Simulation summary

formula & system & method & remark & result \\
\hline
clean c-TaN(100) substrate, distorted, after F2 adsorption & coverage 0.65 per nm², reacted: split into 2 × F (on Ta), 1 F-F bond opened & vdW-DF2 & the same calculation in r2SCAN+rVV10 missed its lab check; the clean slab has a lower form in this method; the thin slab distorts; the surface is metastable, as it has a lower form & energy change on reactive adsorption of the gas-phase molecule (negative if exothermic) -9.69 eV \\
trigonal V6C5 & - & r2SCAN+rVV10//rev-vdW-DF2 & not checked against measurements & formation energy per atom -0.68 eV per atom \\